Simulation summary

## HfCuN₂ (space group I4₁/amd, no. 141)
GGA-PBEsol results
enthalpy of formation: -0.75 eV per atom

## AgCu7 (space group P4/mmm)
r2SCAN+rVV10 results
enthalpy of formation: 0.05 eV per atom